DFT results

- protolysis reaction HfF4(g) + (CH3)3CNH2(g) → Hf((CH3)3CNH)F3(g) + HF(g): ωB97X-D3(BJ) Hf–F bond distance (reacting bond, first reactant) 1.90 angstrom, Hf-F Mayer BO (reacting bond, reactant 1) 0.98, Hirshfeld charge of Hf in the first reactant 1.07 e, H–N interatomic distance for the bond undergoing reaction in the second reactant 1.02 angstrom, Mayer bond order (MBO) of the reactive H–N bond in the second reactant 0.99